Computed values

Ca2Au2Zn in Immm was studied in r2SCAN meta-GGA, where its nearest-neighbour Au–Zn distance equals 2.68 Å and its nearest-neighbour Ca–Au distance equals 3.10 Å.

Within r2SCAN+rVV10, C6H6AsBrO3 in P21/c is found to have a nearest-neighbour H–O distance of 1.01 Å, a nearest-neighbour C–H distance of 1.08 Å, a NN C–C separation of 1.39 Å, a nearest-neighbour As–O distance of 1.66 Å and a nearest-neighbour C–Br distance of 1.90 Å.

Ba2Au6GeSi in C2/m was studied in r2SCAN meta-GGA, where its nearest-neighbour Au–Si distance equals 2.44 Å, its nearest-neighbour Au–Ge distance equals 2.60 Å and its nearest-neighbour Ba–Au distance equals 3.55 Å.

Within r2SCAN meta-GGA, yttrium scandium aluminum oxide (YSc2AlO) in P4/mmm is found to have a nearest-neighbour Sc–O distance of 2.20 Å, a nearest-neighbour Y–O distance of 2.34 Å and a nearest-neighbour Y–Al distance of 3.12 Å.

Within r2SCAN meta-GGA, the Zr-V-Fe compound ZrV2Fe9 in R-3m is found to have a NN Fe–Fe separation of 2.35 Å, a nearest-neighbour V–Fe distance of 2.77 Å and a nearest-neighbour Zr–Fe distance of 2.81 Å.

Sr16Mn8O29 in P1 was studied in r2SCAN+U, where its nearest-neighbour Mn–O distance equals 1.85 Å and its nearest-neighbour Sr–O distance equals 2.43 Å.

HfZr2Ni2Pd2As4 in Pm was studied in r2SCAN meta-GGA, where its nearest-neighbour Ni–As distance equals 2.35 Å, its nearest-neighbour Pd–As distance equals 2.49 Å, its nearest-neighbour Zr–As distance equals 2.60 Å and its nearest-neighbour Hf–As distance equals 2.72 Å.

Within r2SCAN meta-GGA, La8Mg2Ag in C2/m is found to have a nearest-neighbour La–Mg distance of 3.30 Å and a nearest-neighbour La–Ag distance of 3.32 Å.

Within r2SCAN+U, lithium copper fluoride (LiCu2F5) in Cmcm is found to have a nearest-neighbour Li–F distance of 1.86 Å and a nearest-neighbour Cu–F distance of 1.88 Å.

Within r2SCAN meta-GGA, the La-Mn-Ni compound LaMnNi4 in P-6m2 is found to have a NN Ni–Ni separation of 2.44 Å, a nearest-neighbour Mn–Ni distance of 2.48 Å and a nearest-neighbour La–Mn distance of 2.93 Å.

anatase-type zirconia was studied in r2SCAN meta-GGA, where its nearest-neighbour Zr–O distance equals 2.07 Å.

CdNi(SO4)2 in P-3m1 was studied in r2SCAN+U, where its nearest-neighbour S–O distance equals 1.45 Å, its nearest-neighbour Ni–O distance equals 2.05 Å and its nearest-neighbour Cd–O distance equals 2.40 Å.

C24H24CoN6O4 in P-1 was studied in r2SCAN+rVV10, where its nearest-neighbour H–C distance equals 1.08 Å, its nearest-neighbour C–O distance equals 1.26 Å, its nearest-neighbour N–C distance equals 1.32 Å, its NN C–C separation equals 1.38 Å and its nearest-neighbour Co–O distance equals 2.08 Å.

sodium technetium fluoride (NaTcF5) in C2/c was studied in r2SCAN meta-GGA, where its nearest-neighbour Tc–F distance equals 1.91 Å and its nearest-neighbour Na–F distance equals 2.21 Å.

Within r2SCAN+rVV10, BaAu2GeSe2S2 in C2 is found to have a nearest-neighbour Ge–S distance of 2.24 Å, a nearest-neighbour Au–S distance of 2.34 Å, a nearest-neighbour Ge–Se distance of 2.38 Å, a nearest-neighbour Au–Se distance of 2.44 Å and a nearest-neighbour Ba–S distance of 3.27 Å.

α-lead fluoride was studied in r2SCAN meta-GGA, where its nearest-neighbour Pb–F distance equals 2.41 Å.

Within r2SCAN meta-GGA, Zr2Co3Al in P63/mmc is found to have a nearest-neighbour Co–Al distance of 2.46 Å and a nearest-neighbour Zr–Co distance of 2.81 Å.

zinc gallium oxide (Zn3GaO4) in I-42m was studied in r2SCAN meta-GGA, where its nearest-neighbour Ga–O distance equals 1.90 Å and its nearest-neighbour Zn–O distance equals 2.02 Å.

Within r2SCAN meta-GGA, zirconium monosulfide (ZrS) in I4_1md is found to have a nearest-neighbour Zr–S distance of 2.64 Å.

YScTe2 in Imm2 was studied in r2SCAN+rVV10, where its nearest-neighbour Sc–Te distance equals 2.99 Å and its nearest-neighbour Y–Te distance equals 3.08 Å.

C10H10Cl2 in P21 was studied in r2SCAN+rVV10, where its nearest-neighbour C–H distance equals 1.08 Å, its NN C–C separation equals 1.38 Å and its nearest-neighbour C–Cl distance equals 1.83 Å.

SrPt2Al in Pnma was studied in r2SCAN meta-GGA, where its nearest-neighbour Pt–Al distance equals 2.46 Å and its nearest-neighbour Sr–Pt distance equals 3.17 Å.

Within r2SCAN+rVV10, copper antimonide (CuSb2) in P-3m1 is found to have a nearest-neighbour Cu–Sb distance of 2.62 Å.

Within r2SCAN meta-GGA, the La-Cu-Au compound LaCuAu3 in Cmcm is found to have a nearest-neighbour Cu–Au distance of 2.48 Å and a nearest-neighbour La–Au distance of 3.16 Å.

Within r2SCAN meta-GGA, copper americium fluoride (CuAmF6) in Fm-3m is found to have a nearest-neighbour Cu–F distance of 1.97 Å and a nearest-neighbour Am–F distance of 2.16 Å.

Within r2SCAN meta-GGA, Y2RhSb in P21/m is found to have a nearest-neighbour Y–Rh distance of 2.86 Å and a nearest-neighbour Rh–Sb distance of 2.87 Å.

the Y-Pd-Ag-In compound Y3PdAg2In3 in P-62m was studied in r2SCAN meta-GGA, where its nearest-neighbour Pd–In distance equals 2.79 Å, its nearest-neighbour Ag–In distance equals 2.92 Å and its nearest-neighbour Y–Ag distance equals 3.07 Å.

Within r2SCAN meta-GGA, sodium silver fluoride (Na5AgF6) in C2/m is found to have a nearest-neighbour Na–F distance of 2.23 Å and a nearest-neighbour Ag–F distance of 2.42 Å.

KCuPuTeS2 in P21/m was studied in r2SCAN+rVV10, where its nearest-neighbour Cu–S distance equals 2.35 Å, its nearest-neighbour Cu–Te distance equals 2.62 Å, its nearest-neighbour Pu–S distance equals 2.70 Å and its nearest-neighbour K–S distance equals 3.19 Å.

sodium zirconium oxide (Na6ZrO5) in I4mm was studied in r2SCAN meta-GGA, where its nearest-neighbour Zr–O distance equals 1.99 Å and its nearest-neighbour Na–O distance equals 2.23 Å.

sodium octafluorotantalate (Na3TaF8) in C2/c was studied in r2SCAN meta-GGA, where its nearest-neighbour Ta–F distance equals 1.99 Å and its nearest-neighbour Na–F distance equals 2.22 Å.

Within r2SCAN+rVV10, La2GeS in R-3m is found to have a nearest-neighbour La–Ge distance of 3.04 Å and a nearest-neighbour La–S distance of 3.05 Å.